First-principles data

Al3InSb2Bi2 [Fmm2] / optB88-vdW / volume: 29.7 Å³/atom
TiSiO₄ [P2] / rigid-ion Morse (force field) / volume: 15.5 Å³/atom